{"formula": "Rb4HClBr2", "sg": "P2/m", "case": "-3% uniaxial strain along [001]", "xc": "DFT-LDA", "energy relative to the unstrained cell [meV/atom]": 1.282, "uniaxial stress, positive in tension [GPa]": -0.390}
{"formula": "hexagonal GaBr2I", "sg": "P6_3/mmc", "case": "(11-20)-plane biaxial strain: -0.5%", "xc": "DFT (PBEsol)", "energy relative to the unstrained cell [meV/atom]": 0.079, "mean in-plane stress, positive in tension [GPa]": -0.061}
{"formula": "monoclinic SnPbGe3Si3", "sg": "Pm", "case": "(001)-plane biaxial strain: +1.6%", "xc": "SevenNet-0 (machine-learned potential)", "energy relative to the unstrained cell [meV/atom]": 2.748, "mean in-plane stress, positive in tension [GPa]": 1.050}
{"formula": "rhombohedral Cd5SSe3Te", "sg": "R3m", "case": "+1.2% strain applied along the [11-20] axis", "xc": "DFT (PBEsol)", "energy relative to the unstrained cell [meV/atom]": 0.534, "uniaxial stress, positive in tension [GPa]": 0.508}
{"formula": "alpha-antimony tritelluride", "case": "-1.6% strain applied along the [1-100] axis", "xc": "optB88-vdW", "energy relative to the unstrained cell [meV/atom]": 1.327, "uniaxial stress, positive in tension [GPa]": -0.783}
{"formula": "rhombohedral BaBiO3", "sg": "R-3", "case": "+2.25% shear strain between [1-100] and [0001]", "xc": "DFT (PBEsol)", "remark": "doubtful: the cells may differ in a second way, such as a distortion that only some of them made, so their differences needn't come from the stated change", "energy relative to the unstrained cell [meV/atom]": -0.376, "shear stress [GPa]": 0.703}
{"formula": "Cd4ZnS4Se", "sg": "R3m", "case": "+3.6% biaxial strain in the (0001) plane, other dimensions held", "xc": "PET-OMat-S (machine-learned potential)", "energy relative to the unstrained cell [meV/atom]": 23.57, "mean in-plane stress, positive in tension [GPa]": 3.780}
{"formula": "CuAu-I-type PtMn", "case": "+0.8% strain applied along the [001] axis", "xc": "HSE06 hybrid DFT", "energy relative to the unstrained cell [meV/atom]": 0.328, "uniaxial stress, positive in tension [GPa]": 0.998}